Simulation summary

Rb3CuC4 (space group I-4m2); r2SCAN; volume: 27 Å³/atom
Th2Ti4H13 (space group R3, No. 146); r2SCAN; formation energy: -0.5 eV/atom